{"formula": "rocksalt carborundum", "sg": "Fm3̄m, no. 225", "xc": "GFN1-xTB (tight binding)", "longitudinal speed of sound in a polycrystal [km/s]": 11.90, "transverse speed of sound in a polycrystal [km/s]": 7.508, "elastic Debye temperature [K]": 1172, "measured": "SiC (3C, F-43m): Debye temperature 1200 K; SiC (phase not stated): longitudinal speed of sound 12021 m/s (ceramic, direct sintered, density 3.147 g/cm3, ultrasonic), transverse speed of sound 7220 m/s (ceramic, sintered plate, average of nine points, ultrasonic pulse-echo)"}
{"formula": "cubic Ga₄MgO₈Zn", "sg": "F4̄3m, no. 216", "xc": "SevenNet-l3i5 (machine-learned potential)", "longitudinal speed of sound in a polycrystal [km/s]": 6.884, "transverse speed of sound in a polycrystal [km/s]": 3.600, "elastic Debye temperature [K]": 542.4}
{"formula": "cubic Pb₃Y", "sg": "Pm3̄m, no. 221", "xc": "PET-MAD-S 1.6 (machine-learned potential)", "longitudinal speed of sound in a polycrystal [km/s]": 2.441, "transverse speed of sound in a polycrystal [km/s]": 0.820, "elastic Debye temperature [K]": 90.65}
{"formula": "cubic Al₂RhRu", "sg": "Fm3̄m, no. 225", "case": "on the lattice of RuCoAl2", "xc": "PET-MAD-S 1.6 (machine-learned potential)", "longitudinal speed of sound in a polycrystal [km/s]": 7.259, "transverse speed of sound in a polycrystal [km/s]": 4.021, "elastic Debye temperature [K]": 577.3}
{"formula": "monoclinic Al₂GaInSb₄", "sg": "Cm, no. 8", "xc": "DFT-LDA", "longitudinal speed of sound in a polycrystal [km/s]": 4.274, "transverse speed of sound in a polycrystal [km/s]": 2.417, "elastic Debye temperature [K]": 259.0}
{"formula": "C15 Al₂Sr", "xc": "MACE-MPA-0 (machine-learned potential)", "longitudinal speed of sound in a polycrystal [km/s]": 5.305, "transverse speed of sound in a polycrystal [km/s]": 3.248, "elastic Debye temperature [K]": 372.2}
{"formula": "Cu", "sg": "Fm-3m", "xc": "BLYP", "remark": "doubtful", "longitudinal speed of sound in a polycrystal [km/s]": 4.468, "transverse speed of sound in a polycrystal [km/s]": 2.122, "elastic Debye temperature [K]": 305.4, "measured": "longitudinal speed of sound 4.76 km/s (293 K, ultrasonic), transverse speed of sound 2300 m/s (fcc), Debye temperature 344 K (calorimetric, limit T to 0 K)"}
{"formula": "cubic C₃NTi₄", "sg": "Pm3̄m, no. 221", "case": "on the lattice of Hf4C3N", "xc": "PET-OMAD-S (machine-learned potential)", "longitudinal speed of sound in a polycrystal [km/s]": 7.539, "transverse speed of sound in a polycrystal [km/s]": 4.737, "elastic Debye temperature [K]": 678.0}